r2SCAN meta-GGA gives the (0001) surface of WCuAl (space group P3112) (8.5 Å film) a mean distance to the nearest neighbour of 2.555 Å, a distance between the film's outermost nuclei of 6.766 Å and a shortest distance between two atoms of 2.474 Å. r2SCAN meta-GGA predicts that the (100) facet of IrPd2Zn5 (space group I4/mmm) (5.8 Å thick layer) has a mean distance to the nearest neighbour of 2.575 Å, a distance between the film's outermost nuclei of 4.397 Å and a shortest distance between two atoms of 2.531 Å. HSE06 hybrid DFT gives the (010) facet of MgCd2O3 (space group Cc) (5.2 Å thick layer) a mean distance to the nearest neighbour of 1.959 Å, a distance between the film's outermost nuclei of 3.531 Å and a shortest distance between two atoms of 1.872 Å. GGA-PBEsol gives the (100) facet of V2MoO6 (space group P4_2/mnm) (9.3 Å thick layer) a mean distance to the nearest neighbour of 1.843 Å, a distance between the film's outermost nuclei of 9.240 Å and a shortest distance between two atoms of 1.774 Å. r2SCAN meta-GGA gives the (010) facet of NiV2Se4 (space group C2/m) (6.7 Å thick layer) a mean distance to the nearest neighbour of 2.344 Å, a distance between the film's outermost nuclei of 5.582 Å and a shortest distance between two atoms of 2.269 Å. r2SCAN meta-GGA gives the (100) facet of BaMg2Sn2 (space group P4/nmm) (7.3 Å thick layer) a mean distance to the nearest neighbour of 3.001 Å, a distance between the film's outermost nuclei of 5.434 Å and a shortest distance between two atoms of 2.744 Å. r2SCAN meta-GGA gives the (010) facet of Hf4CN (space group Cmmm) (11.3 Å thick layer) a mean distance to the nearest neighbour of 2.221 Å, a distance between the film's outermost nuclei of 10.40 Å and a shortest distance between two atoms of 2.176 Å. GGA-PBEsol predicts that the (11-20) facet of AuInBi (space group P3m1) (9.4 Å thick layer) has a mean distance to the nearest neighbour of 2.811 Å, a distance between the film's outermost nuclei of 7.419 Å and a shortest distance between two atoms of 2.744 Å. HSE06 hybrid DFT gives the (110) surface of In2SnBr2I2 (space group C2/m) (12.4 Å film) a mean distance to the nearest neighbour of 3.036 Å, a distance between the film's outermost nuclei of 11.76 Å and a shortest distance between two atoms of 2.668 Å. r2SCAN+rVV10 gives a 2D slab of TiMn2S6 (space group C2/m) (thickness of 2 layers) a mean distance to the nearest neighbour of 2.346 Å, a height between the outermost atoms of 8.666 Å and a mean spacing of the layers of 5.853 Å. r2SCAN meta-GGA gives the (110) facet of tungsten mononitride (space group Pm-3m) (6.7 Å thick layer) a mean distance to the nearest neighbour of 1.914 Å, a distance between the film's outermost nuclei of 5.455 Å and a shortest distance between two atoms of 1.885 Å. r2SCAN meta-GGA predicts that the (010) surface of YHfNi2Al4 (space group Amm2) (4.1 Å film) has a mean distance to the nearest neighbour of 2.493 Å, a distance between the film's outermost nuclei of 2.357 Å and a shortest distance between two atoms of 2.379 Å. GGA-PBEsol gives a (10-10) film of Pt (about 10 Å thick, with Rh for the outermost Pt) a mean distance to the nearest neighbour of 2.654 Å, a height between the outermost atoms of 6.897 Å and a distance from a replaced site to the nearest atom of the rest of the film of 2.654 Å. r2SCAN meta-GGA gives the (110) facet of TiTaMoIr (space group F-43m) (4.4 Å thick layer) a mean distance to the nearest neighbour of 2.574 Å, a distance between the film's outermost nuclei of 2.115 Å and a shortest distance between two atoms of 2.572 Å. r2SCAN meta-GGA gives the (010) surface of Cs2AuCdO (space group P21/m) (4.9 Å film) a mean distance to the nearest neighbour of 2.445 Å, a distance between the film's outermost nuclei of 3.370 Å and a shortest distance between two atoms of 2.046 Å. GGA-PBEsol predicts that the (100) facet of TaCo3 (space group I4/mmm) (7.2 Å thick layer) has a mean distance to the nearest neighbour of 2.474 Å, a distance between the film's outermost nuclei of 5.416 Å and a shortest distance between two atoms of 2.433 Å. r2SCAN meta-GGA gives the (110) facet of Sc5CoAg4 (space group P4/mmm) (9.2 Å thick layer) a mean distance to the nearest neighbour of 2.780 Å, a distance between the film's outermost nuclei of 7.439 Å and a shortest distance between two atoms of 2.545 Å. r2SCAN meta-GGA gives the (110) facet of L21 ScPd2Ga (15.6 Å thick layer) a mean distance to the nearest neighbour of 2.696 Å, a distance between the film's outermost nuclei of 13.57 Å and a shortest distance between two atoms of 2.623 Å. HSE06+D3 predicts that a 2D slab of TlAu3O6 (space group C2/m) (1 monolayer) has a mean distance to the nearest neighbour of 2.009 Å, a height between the outermost atoms of 1.571 Å and a lattice constant a of 6.651 Å. r2SCAN meta-GGA predicts that the (10-10) facet of Hf6CuTe2 (space group P-62m) (6.5 Å thick layer) has a mean distance to the nearest neighbour of 2.756 Å, a distance between the film's outermost nuclei of 4.599 Å and a shortest distance between two atoms of 2.564 Å. r2SCAN meta-GGA predicts that the (100) facet of CuCd2InS4 (space group I-42m) (11.3 Å thick layer) has a mean distance to the nearest neighbour of 2.389 Å, a distance between the film's outermost nuclei of 11.37 Å and a shortest distance between two atoms of 2.136 Å. r2SCAN meta-GGA predicts that the (0001) facet of Pd3NiSb8 (space group R-3) (11.1 Å thick layer) has a mean distance to the nearest neighbour of 2.640 Å, a distance between the film's outermost nuclei of 10.12 Å and a shortest distance between two atoms of 2.556 Å. r2SCAN meta-GGA predicts that the (001) facet of BaNiGa2 (space group Cmcm) (10.6 Å thick layer) has a mean distance to the nearest neighbour of 2.622 Å, a distance between the film's outermost nuclei of 9.101 Å and a shortest distance between two atoms of 2.352 Å. GGA-PBEsol gives the (100) facet of uranium diarsenide (space group P4/nmm) (5.9 Å thick layer) a mean distance to the nearest neighbour of 2.746 Å, a distance between the film's outermost nuclei of 3.835 Å and a shortest distance between two atoms of 2.738 Å.